Simulation summary

With r2SCAN + one-dimensional multiphonon theory with HSE06 coupling, we obtain for As substituting for Al (AsAl) in alpha-Al$_2$O$_3$ (R-3c) (total magnetization (μB): 0 for q = 0, 1 for q = -1) (remark: depends on where the coupling is taken; such values missed their lab check badly, and real capture can be far faster) a direct multiphonon capture cross-section at 300 K (electron capture at charge 0) of 3.8e-15 cm².

With r2SCAN + one-dimensional multiphonon theory with HSE06 coupling, we obtain for a F–Mg defect pair (F$_{\mathrm{i}}$–Mg$_{\mathrm{Si}}$) in 4H-CSi (at a hexagonal (h) Si lattice site, total spin moment 1 μB in the -2 charge state and 0 μB in the -3 charge state) (remark: one charge is never the lowest (negative U); the pair isn't bound at some charges; the carrier changes its orbital on the way; from an extrapolated curve; other routes probably dominate; such values missed their lab check badly, and real capture can be far faster) a direct multiphonon capture cross-section at 300 K (hole capture at charge -3) of 1.5e-18 cm².

Calculations on interstitial O in wurtzite AlN (P63mc) (net spin 1 μB at charge -1 and 0 μB at charge -2, in a metastable form at charge -2) with DD-r2SCAN + one-dimensional multiphonon theory with HSE06 coupling (remark: one charge is never the lowest (negative U); one vibration describes it poorly; depends on where the coupling is taken; such values missed their lab check badly, and real capture can be far faster) yield a direct multiphonon capture cross-section at 300 K (electron capture at charge -1) of 1.6e-19 cm².

Calculations on a H–Se defect pair (H$_{\mathrm{i}}$–Se$_{\mathrm{As}}$) in cubic AsGa (N↑ − N↓ equivalent to 0 μB at q = +2 and 1 μB at q = +1, higher-lying local minimum at q = +1) with r2SCAN + one-dimensional multiphonon theory with HSE06 coupling (remark: one charge is never the lowest (negative U); the pair isn't bound at some charges; from an extrapolated curve; such values missed their lab check badly, and real capture can be far faster) yield a direct multiphonon capture cross-section at 300 K (electron capture at charge +2) of 2.7e-13 cm².

With HISS + one-dimensional multiphonon theory with HSE06 coupling, we obtain for Zn on Si's site next to interstitial C in diamond cubic Si (Fd-3m) (net spin 0 μB at charge 0 and 1 μB at charge -1, in a metastable form at charge 0) (remark: the same atoms are lower as another defect; other routes probably dominate; such values missed their lab check badly, and real capture can be far faster) a direct multiphonon capture cross-section at 300 K (hole capture at charge -1) of 1.2e-23 cm².

Calculations on a N–In defect pair (N$_{\mathrm{i}}$–In$_{\mathrm{Ga}}$) in wurtzite GaN (P6$_3$mc) (N↑ − N↓ equivalent to 2 μB at q = +1 and 1 μB at q = 0, higher-lying local minimum at q = 0) with HSE06 + one-dimensional multiphonon theory (remark: the pair isn't bound at some charges; other routes probably dominate; such values missed their lab check badly, and real capture can be far faster) yield a direct multiphonon capture cross-section at 300 K (electron capture at charge +1) of 4.7e-17 cm², a direct multiphonon capture cross-section at 150 K (electron capture at charge +1) of 8.5e-17 cm², a direct multiphonon capture cross-section at 450 K (electron capture at charge +1) of 3.8e-17 cm², a direct multiphonon capture coefficient at 300 K (electron capture at charge +1) of 1.2e-09 cm³/s and an activation energy of the capture cross-section near 300 K (electron capture at charge +1) of -0.02 eV.

With DD-r2SCAN + one-dimensional multiphonon theory with HSE06 coupling, we obtain for Tc on Ti's site in rutile TiO2 (P42/mnm) (net spin 2 μB at charge +1 and 3 μB at charge 0) (remark: depends on the cell's size; from an extrapolated curve; other routes probably dominate; such values missed their lab check badly, and real capture can be far faster) a direct multiphonon capture cross-section at 300 K (electron capture at charge +1) of 3.7e-21 cm².

Calculations on a P self-interstitial (P$_{\mathrm{i}}$) in zinc-blende InP (F-43m) (total magnetization (μB): 0 for q = +3, 1 for q = +2) with DD-r2SCAN + one-dimensional multiphonon theory with HSE06 coupling (remark: one charge is never the lowest (negative U); one vibration describes it poorly; such values missed their lab check badly, and real capture can be far faster) yield a direct multiphonon capture cross-section at 300 K (hole capture at charge +2) of 4e-18 cm².

With r2SCAN + one-dimensional multiphonon theory with HSE06 coupling, we obtain for Zr on Si's site next to interstitial O in alpha-quartz SiO2 (P3221) (net spin 1 μB at charge -1 and 0 μB at charge -2, in a metastable form at charge -1) (remark: the repulsion is overstated; depends on where the coupling is taken; such values missed their lab check badly, and real capture can be far faster) a direct multiphonon capture cross-section at 300 K (electron capture at charge -1) of 1.4e-21 cm².

Calculations on a vacancy–Mg defect pair (VZn–MgZn) in GaInO$_4$Zn (P2/m) (cation-ordered cell, M = 1 μB at charge +1, M = 0 μB at charge 0) with DD-r2SCAN + one-dimensional multiphonon theory with HSE06 coupling (remark: one charge is never the lowest (negative U); other routes probably dominate; such values missed their lab check badly, and real capture can be far faster) yield a direct multiphonon capture cross-section at 300 K (electron capture at charge +1) of 9.5e-16 cm².

Calculations on a vacancy of Ga next to interstitial H in beta-Ga2O3 (C2/m) (on the Ga site with 4 O neighbours at a mean 1.84 Å, net spin 1 μB at charge -1 and 0 μB at charge -2, in a metastable form at charge -1) with r2SCAN + one-dimensional multiphonon theory with HSE06 coupling (remark: such values missed their lab check badly, and real capture can be far faster) yield a direct multiphonon capture cross-section at 300 K (electron capture at charge -1) of 4.4e-20 cm².

Calculations on a Si–Mg defect pair (SiN–MgSi) in β-N$_4$Si$_3$ (P6$_3$/m) (N site type: 3 × Si at mean 1.74 Å, spin polarization 0 μB at q = -1 and 1 μB at q = -2, metastable minimum used for q = -1) with r2SCAN + one-dimensional multiphonon theory with HSE06 coupling (remark: from an extrapolated curve; depends on where the coupling is taken; such values missed their lab check badly, and real capture can be far faster) yield a direct multiphonon capture cross-section at 300 K (electron capture at charge -1) of 2.2e-18 cm².